Within HSE06, a MgNi₂Al(110) slab (space group Fm-3m, no. 225) (slab thickness = 4.1 Å) is found to have a calculated electronic band gap of 0.0 eV.

The (100) surface of BaMg2AgGa (space group I4mm) (9.3 Å film) was studied in HSE06, where its calculated electronic band gap equals 0.0 eV.

a Sr₂HfBiO₆(010) slab (space group P2₁/c, no. 14) (slab thickness = 6.0 Å) was studied in PBEsol (remark: doubtful: a missing or small moment may come from starting with too little spin, or none), where its calculated electronic band gap equals 0.0 eV.

Ca3IrAl3Si2 (space group P-62m) was studied in HISS+SOC, where its calculated electronic band gap equals 0.0 eV.

AuSn₅P₄ (space group I4/mmm, no. 139) was studied in r2SCAN, where its calculated electronic band gap equals 0.0 eV.

Within HSE06, YOs₂Si₂ (space group I4/mmm, no. 139) is found to have a calculated electronic band gap of 0.0 eV.

Within MN12-L, HfVN₂ (space group P4/mmm, no. 123) is found to have a calculated electronic band gap of 0.0 eV.

A film, in (001) orientation, of NaSbS₂ (roughly 11 Å in thickness, outermost Na sites occupied by Tl) was studied in GW (G₀W₀@r2SCAN), where its calculated electronic band gap equals 1.2 eV.

Within LDA, Zr₄HF₃ (space group I-42m, no. 121) is found to have a calculated electronic band gap of 0.0 eV.

Within HSE06, a Zn₃S₂Se(110) slab (space group Cmc2₁, no. 36) (slab thickness = 3.8 Å) is found to have a calculated electronic band gap of 4.1 eV.

Within GW (G₀W₀@HSE06), InGa₃As₄ (space group Amm2, no. 38) is found to have a calculated electronic band gap of 1.2 eV. As measured, In0.25Ga0.75As (alloy, F-43m) has a band gap of 1.18 eV (film, strained on GaAs, optical measurement).

An atomically thin sheet of Ti₂PdS₆ (space group P-1, no. 2) (thickness of 2 layers) was studied in HSE12, where its calculated electronic band gap equals 1.4 eV.